We ran GFN1-xTB (tight binding) on Ga2 In1 N3 [P3m1] ((0001)-plane biaxial strain: +2.4%) and found that its energy relative to the unstrained cell is 8.703 meV/atom and its mean in-plane stress, positive in tension is 3.905 GPa.
We ran PET-OMAD-S (machine-learned potential) on Al2 Ca3 Te6 [R3] (-3% biaxial strain parallel to (0001), zero out-of-plane strain) and found that its energy relative to the unstrained cell is 9.940 meV/atom and its mean in-plane stress, positive in tension is -1.692 GPa.
When Hf2NbRh6Zn3 [Immm] (-0.75% uniaxial strain along [010]) is calculated with MACE-MPA-0 (machine-learned potential), the energy relative to the unstrained cell is 0.092 meV/atom and the uniaxial stress, positive in tension is -0.265 GPa.
When Cd4ZnSeTe4 [I-4m2] (-2.25% biaxial strain in the (001) plane) is calculated with PET-MAD-S 1.6 (machine-learned potential), the energy relative to the unstrained cell is 4.788 meV/atom and the mean in-plane stress, positive in tension is -1.072 GPa.
When zinc-blende magnesium selenide [F-43m] ((110)-plane biaxial strain: -0.75%) is calculated with PBEsol, the energy relative to the unstrained cell is 0.711 meV/atom and the mean in-plane stress, positive in tension is -0.551 GPa.
We ran r2SCAN on ordered InAs0.8Sb0.2 [I-4m2] (uniaxially strained by +1.6% along [001]) and found that its energy relative to the unstrained cell is 1.173 meV/atom and its uniaxial stress, positive in tension is 0.799 GPa.
When aluminum nitride [F-43m] (+2% biaxial strain parallel to (001), zero out-of-plane strain) is calculated with SevenNet-l3i5 (machine-learned potential), the energy relative to the unstrained cell is 11.50 meV/atom and the mean in-plane stress, positive in tension is 8.300 GPa.
When Cs1 P1 S1 Se2 [Immm] (uniaxially strained by +1.6% along [100]) is calculated with r2SCAN, the energy relative to the unstrained cell is 0.645 meV/atom and the uniaxial stress, positive in tension is 0.364 GPa.
When GeS2 [I-42d] (-1.2% biaxial strain in the (110) plane) is calculated with MACE-MPA-0 (machine-learned potential), the energy relative to the unstrained cell is 0.898 meV/atom and the mean in-plane stress, positive in tension is -0.471 GPa.
When fergusonite lanthanum niobate [C2/c] (uniaxially strained by -0.8% along [001]) is calculated with r2SCAN, the energy relative to the unstrained cell is 0.258 meV/atom and the uniaxial stress, positive in tension is -0.742 GPa.
We ran LDA on Ag2 Cd1 Ge1 Se2 Te2 [C2] (+1.5% biaxial strain parallel to (100), zero out-of-plane strain) and found that its energy relative to the unstrained cell is 3.505 meV/atom and its mean in-plane stress, positive in tension is 1.353 GPa.
When c-boron nitride ((111)-plane biaxial strain: +0.5%) is calculated with r2SCAN, the energy relative to the unstrained cell is 0.843 meV/atom and the mean in-plane stress, positive in tension is 5.262 GPa.
When K2MgGeSe4 [I-42m] (+1.2% biaxial strain in the (110) plane) is calculated with SevenNet-0 (machine-learned potential), the energy relative to the unstrained cell is 0.946 meV/atom and the mean in-plane stress, positive in tension is 0.442 GPa.
When CsKBrI [R3m] (+2% uniaxial strain along [0001]) is calculated with PET-OMat-S (machine-learned potential), the energy relative to the unstrained cell is 0.628 meV/atom and the uniaxial stress, positive in tension is 0.208 GPa.
We ran Stillinger-Weber (force field) on ordered ZnSe0.25S0.5Te0.25 [Cm] (under uniaxial strain of +3.6% in the [100] direction, other dimensions fixed) and found that its energy relative to the unstrained cell is 11.34 meV/atom and its uniaxial stress, positive in tension is 4.346 GPa.
When ordered Mg0.2Hg0.8S0.8Se0.2 [R3m] ((0001)-plane biaxial strain: -0.8%) is calculated with r2SCAN, the energy relative to the unstrained cell is 0.941 meV/atom and the mean in-plane stress, positive in tension is -0.727 GPa.
We ran PET-OMat-S (machine-learned potential) on Al1 Ir2 Y1 Zr1 [I-4m2] (uniaxially strained by +2.4% along [001]) and found that its energy relative to the unstrained cell is 4.746 meV/atom and its uniaxial stress, positive in tension is 3.260 GPa.
When ordered HgS0.2Se0.2Te0.6 [R3m] (uniaxially strained by +1% along [0001]) is calculated with LDA, the energy relative to the unstrained cell is 0.579 meV/atom and the uniaxial stress, positive in tension is 0.602 GPa.
We ran r2SCAN+D3(BJ) on Ga1 Li2 Mg2 O6 Tl1 [C2] ((001)-plane biaxial strain: +1.5%) and found that its energy relative to the unstrained cell is 4.129 meV/atom and its mean in-plane stress, positive in tension is 4.399 GPa.
When Au1 La1 S1 Sr1 Te2 [Cmcm] ((001)-plane biaxial strain: +0.8%) is calculated with r2SCAN, the energy relative to the unstrained cell is 1.022 meV/atom and the mean in-plane stress, positive in tension is 0.687 GPa.
We ran SevenNet-l3i5 (machine-learned potential) on In1 Si1 Te4 Tl1 Zn1 [I222] (uniaxially strained by +1.5% along [100]) and found that its energy relative to the unstrained cell is 1.054 meV/atom and its uniaxial stress, positive in tension is 0.706 GPa.
We ran PBEsol on 33R-silicon carbide [R3m] ((0001)-plane biaxial strain: -1.5%) and found that its energy relative to the unstrained cell is 8.955 meV/atom and its mean in-plane stress, positive in tension is -9.519 GPa.
When kesterite CZTSe [I-4] (under +4.5% shear between [110] and [001]) is calculated with PBEsol, the energy relative to the unstrained cell is 5.106 meV/atom and the shear stress is 1.615 GPa.
We ran r2SCAN+rVV10 on α-copper indium diselenide ((110)-plane biaxial strain: +0.8%) and found that its energy relative to the unstrained cell is 1.012 meV/atom and its mean in-plane stress, positive in tension is 0.832 GPa.
We ran PBEsol on Au1 Ca1 Sb1 Sr1 [F-43m] (uniaxially strained by -0.75% along [100]) and found that its energy relative to the unstrained cell is 0.276 meV/atom and its uniaxial stress, positive in tension is -0.435 GPa.
We ran r2SCAN on Mg2 P2 Sr1 [P-3m1] (under uniaxial strain of +2.4% in the [0001] direction, other dimensions fixed) and found that its energy relative to the unstrained cell is 4.344 meV/atom and its uniaxial stress, positive in tension is 2.526 GPa.
When Mo4 Ta1 [I4/m] (+3.6% biaxial strain parallel to (001), zero out-of-plane strain) is calculated with CHGNet 0.3.0 (machine-learned potential), the energy relative to the unstrained cell is 59.03 meV/atom and the mean in-plane stress, positive in tension is 14.12 GPa.
We ran r2SCAN on Nb3 Ta4 [P6/mmm] ((0001)-plane biaxial strain: -1.2%) (remark: doubtful) and found that its energy relative to the unstrained cell is 4.757 meV/atom.
We ran r2SCAN+SOC on As2 B5 Bi2 Sb1 [R3m] (+2% biaxial strain parallel to (0001), zero out-of-plane strain) and found that its energy relative to the unstrained cell is 11.01 meV/atom and its mean in-plane stress, positive in tension is 4.846 GPa.
We ran PET-MAD-S 1.6 (machine-learned potential) on Al4 N3 P1 [P-43m] ((001)-plane biaxial strain: +2.25%) and found that its energy relative to the unstrained cell is 9.923 meV/atom and its mean in-plane stress, positive in tension is 5.430 GPa.
When ordered MgS0.25Se0.75 [Pm-3m] (uniaxially strained by -1.6% along [110]) is calculated with PBEsol, the energy relative to the unstrained cell is 1.863 meV/atom and the uniaxial stress, positive in tension is -1.892 GPa.
We ran LDA on Al1 N3 Sc2 [C2/m] (under +2.25% shear between [010] and [100]) and found that its energy relative to the unstrained cell is 2.387 meV/atom and its shear stress is 3.396 GPa.